DFT results

[transition-state theory on r2SCAN+rVV10] pristine W(110), reaction [S]* + SiH(NMe2)3 → NMe2* + [S]SiH(NMe2)2* (SiH(NMe2)3 = tris(dimethylamino)silane) at a full inhibitor layer of butanethiol (bound by BuSH → C4H9* + S* + ½ H2; 2.7 per nm²), cell footprint 1.48 nm², gas pressure set to 10 Pa (remark: not checked against measurements; an unconfirmed saddle; with estimated vibrations): lg(A/s⁻¹) for the forward reaction of the adsorbed reactant, T = 250 °C = 10.3, lg(k/s⁻¹) for the reaction starting from the adsorbed state, 250 °C = -20.1
[transition-state theory on r2SCAN+rVV10] amorphous Si₃N₄ with 4.3 NH₂ and 4.3 NH per 100 Å² of surface, reaction [C2H3O2]* + MoF6 → F* + [C2H3O2]MoF5 at a full inhibitor layer of acetic acid (bound by AcOH + NH2* → C2H3O2* + NH3; 4.3 per nm²), cell footprint 1.16 nm², gas pressure set to 10 Pa (remark: not checked against measurements; from a constrained structure, not a true saddle; its edge-sharing tetrahedra may be unusually reactive; one patch of a glass that a learned potential made; the slab has a lower form; with estimated vibrations): lg(A/s⁻¹) for the forward reaction of the adsorbed reactant, T = 400 °C = 11.2, lg(k/s⁻¹) for the reaction starting from the adsorbed state, 400 °C = 3.4